crystal; case; theory; remark; dissociation energy D_0 [eV]
the gas-phase dissociation FeF2(CO)2⁻ → FeF(CO)2⁻ + F; -; ωB97M-V//ωB97X-D3(BJ); "not checked against measurements; a ground state's spin is unsure; spin-contaminated"; 4.71
gas-phase dissociation Ta(NtBu)Cl⁺ → Ta(NtBu) + Cl⁺; -; ωB97M-V//ωB97X-D3(BJ); not checked against measurements; 10.54
the gas-phase dissociation Ge(SMe)4⁺ → Ge(SMe)3 + SMe⁺; -; ωB97M-V//ωB97X-D3(BJ); not checked against measurements; 4.07
gas-phase dissociation HfH(NMe2)⁻ → HfH + NMe2⁻; -; ωB97M-V//ωB97X-D3(BJ); not checked against measurements; 3.69
the gas-phase dissociation PHBr⁺ → PH⁺ + Br; -; ωB97M-V//ωB97X-D3(BJ); not checked against measurements; 3.86
gas-phase dissociation Ni(MeCp)⁺ → Ni⁺ + MeCp; -; ωB97M-V//ωB97X-D3(BJ); "not checked against measurements; unsure, as CCSD(T) disagrees; a ground state's spin is unsure"; 3.58
the gas-phase dissociation MoCl5(AsH3)⁺ (in loosely held pieces) → MoCl4(AsH3)⁺ + Cl; -; ωB97M-V//ωB97X-D3(BJ); not checked against measurements; 2.29
the gas-phase dissociation IrCp(chd)⁺ → IrCp⁺ + chd; chd: 1,3-cyclohexadiene; ωB97M-V//ωB97X-D3(BJ); not checked against measurements; 4.41
the gas-phase dissociation AlH3(PH3)⁻ (in loosely held pieces) → AlH3⁻ + PH3; -; ωB97M-V//ωB97X-D3(BJ); not checked against measurements; 0.40
the gas-phase dissociation GeH2(NH2)⁻ → GeH2⁻ + NH2; -; ωB97M-V//ωB97X-D3(BJ); not checked against measurements; 2.87
loss of CO from gas-phase MnBr(CO)5⁺ to form MnBr(CO)4⁺; -; ωB97M-V//ωB97X-D3(BJ); "not checked against measurements; far from the other functionals; the double hybrid and the other functionals disagree; a ground state's spin is unsure"; 0.21
gas-phase dissociation SiH2(CF3)⁺ (rearranged) → SiH2⁺ + CF3; -; ωB97M-V//ωB97X-D3(BJ); not checked against measurements; 5.01
the gas-phase dissociation C5F10O⁻ → CF3C(O)C(CF3)2 + F⁻; parent molecule: perfluoro(3-methyl-2-butanone); ωB97M-V//ωB97X-D3(BJ); not checked against measurements; 2.64
reaction TaF3Cl2⁺(g) → TaF2Cl2⁺(g) + F(g); -; ωB97M-V//ωB97X-D3(BJ); not checked against measurements; 2.15
breakup of the free negative ion GeCl2(OH)⁻ into GeCl(OH)⁻ and Cl fragments; -; ωB97M-V//ωB97X-D3(BJ); not checked against measurements; 4.59
gas-phase dissociation BH(OEt)⁺ → BH⁺ + OEt; -; ωB97M-V//ωB97X-D3(BJ); "not checked against measurements; a structure keeps a stray imaginary mode"; 8.70